Computed values

Within LC-ωPBE-D3(BJ)/SMD//B3LYP-D4 with no outer waters, the aqueous conversion of [TeO(C2H4NO2)(OH)4]⁻ (octahedral, singlet, ligand bound by 1 amine N) to [TeO2(C2H4NO2)(OH)2]⁻ (octahedral, singlet, ligand bound by 1 amine N and 1 carboxyl O) (balanced by liquid water; ligand, in any protonation state: glycinate) (remark: not checked against measurements) is found to have a standard Gibbs energy difference (products − reactants) at 25 °C of 7.8 kJ/mol.
Within ωB97M-V/SMD//B3LYP-D4 with 12 explicit outer waters and a learned potential's vibrations, the aqueous conversion of [Ru(NH2OH)2(H2O)4]³⁺ (octahedral, doublet, ligand bound by 1 O on N and 1 amine N, protonated at O on N and amine N) to [Ru(NH2OH)2(H2O)4]³⁺ (octahedral, doublet, ligand bound by 2 O on N, protonated at amine N ×2) (ligand, in any protonation state: hydroxylamine) (remark: not checked against measurements; unsure by about 10 kJ/mol) is found to have a standard Gibbs energy difference (products − reactants) at 25 °C of 16.0 kJ/mol.